{"formula": "Si2GeSn", "sg": "P-4m2", "case": "-1% uniaxial strain along [001]", "xc": "LDA", "volume [Å³/atom]": 23.5}
{"formula": "CoNiSi4 (cobalt nickel silicide)", "sg": "C2/m, no. 12", "xc": "SevenNet-l3i5 (machine-learned potential)", "volume [Å³/atom]": 13.0}
{"formula": "Na3As-type Na3Sb", "case": "(0001) in-plane biaxial strain of -0.8%", "xc": "PET-OMAD-S (machine-learned potential)", "lowest optical phonon at the zone centre (negative if imaginary) [cm⁻¹]": 46.48}
{"formula": "D019 YAl3", "sg": "P6_3/mmc, no. 194", "case": "-3.6% equibiaxial strain in (0001), other strain components zero", "xc": "r2SCAN", "lowest optical phonon at the zone centre (negative if imaginary) [cm⁻¹]": 147.1}